{"compound": "Cs2GdAgCl6", "space_group": "Fm-3m", "method": "PBEsol", "average volume per atom [A^3/atom]": 29.9}
{"compound": "Ge2Ga2S5", "space_group": "P-3m1", "method": "LDA", "average volume per atom [A^3/atom]": 18.2}